{"formula": "Al4Ga2Se3S3", "case": "2D form", "xc": "PBE", "average in-plane Young's modulus of the sheet [N/m]": 70.90}
{"formula": "In5GaSe6", "case": "2D form", "xc": "PBEsol", "average in-plane Young's modulus of the sheet [N/m]": 52.73}
{"formula": "GeC", "case": "sheet", "xc": "SevenNet-0 (machine-learned potential)", "average in-plane Young's modulus of the sheet [N/m]": 91.45}
{"formula": "AlBP2", "case": "sheet", "xc": "revPBE+D3(BJ)", "average in-plane Young's modulus of the sheet [N/m]": 82.74}
{"formula": "ordered In0.5Al0.5Te", "case": "2D form", "xc": "PBE", "average in-plane Young's modulus of the sheet [N/m]": 46.14}
{"formula": "AlBN2", "case": "2D form", "xc": "LDA", "average in-plane Young's modulus of the sheet [N/m]": 154.5}
{"formula": "NbSn3S8", "case": "2D form", "xc": "PBEsol", "average in-plane Young's modulus of the sheet [N/m]": 60.24}
{"formula": "ordered SnSe0.5S1.5", "case": "2D form", "xc": "r²SCAN+D3(BJ)", "average in-plane Young's modulus of the sheet [N/m]": 73.16}
{"formula": "PbSnS2", "case": "2D form", "xc": "PBEsol", "average in-plane Young's modulus of the sheet [N/m]": 52.56}
{"formula": "Al4In2TeSe3S2", "case": "2D form", "xc": "SevenNet-0 (machine-learned potential)", "average in-plane Young's modulus of the sheet [N/m]": 47.34}
{"formula": "ZnAlGaP2I2", "case": "2D form", "xc": "optB88-vdW", "average in-plane Young's modulus of the sheet [N/m]": 19.88, "E_mix (reference: ZnAl2P2I2 and ZnGa2P2I2 sheets of the same type) [meV atom⁻¹]": -5.103}
{"formula": "Mo2SeSTe2", "case": "2D form", "xc": "PET-OMat-S (machine-learned potential)", "average in-plane Young's modulus of the sheet [N/m]": 85.54}